{"compound": "orthorhombic Ti4O(0 0 1) surface", "space_group": "No. 47", "system": "top layer 2 Ti, then 2 Ti and Ti2O2", "method": "r2SCAN", "work function [eV]": 3.53}
{"compound": "D023 TiAl3(1 0 1) surface", "system": "top layer Al, then Al and Ti", "method": "r2SCAN", "work function [eV]": 4.20}
{"compound": "Hf2CuGe4", "space_group": "Cmcm", "system": "(110) surface, ending in Hf over Ge, Ge and Cu", "method": "r2SCAN", "work function [eV]": 3.95}
{"compound": "orthorhombic NbFeP(1 0 0) surface", "space_group": "No. 62", "system": "top layer a half-occupied layer of Nb, then Nb", "method": "r2SCAN", "work function [eV]": 3.71}
{"compound": "hexagonal Ba2IrO6(10-11) surface", "space_group": "No. 186", "system": "top layer Ba, then 3 O", "method": "r2SCAN", "work function [eV]": 4.56}
{"compound": "monoclinic Sc5SiSe5(2 0 -1) surface", "space_group": "No. 12", "system": "top layer Sc2Se3, then Sc3SiSe2", "method": "r2SCAN", "work function [eV]": 3.87}
{"compound": "tetragonal Ru2Sn3(1 0 2) surface", "space_group": "No. 116", "system": "top layer a half-occupied layer of Sn, then Sn and Sn", "method": "r2SCAN", "work function [eV]": 4.38}
{"compound": "rhombohedral IrO3(10-11) surface", "space_group": "No. 167", "system": "top layer O, then Ir", "method": "r2SCAN", "work function [eV]": 6.49}
{"compound": "AlB2-type GdB2(10-10) surface", "system": "top layer a half-occupied layer of Gd, then B", "method": "r2SCAN", "work function [eV]": 2.73}
{"compound": "ScRuGe", "space_group": "P-62m", "system": "(10-10) surface, ending in Sc over Ge", "method": "r2SCAN", "work function [eV]": 3.95}
{"compound": "monoclinic Sc3Se4(1 0 0) surface", "space_group": "No. 12", "system": "top layer a half-occupied layer of Sc, then 2 Se", "method": "r2SCAN", "work function [eV]": 2.37}
{"compound": "monoclinic Ca2Pd2Ga(0 0 1) surface", "space_group": "No. 15", "system": "top layer a half-occupied layer of Ga, then Ca", "method": "r2SCAN", "work function [eV]": 3.03}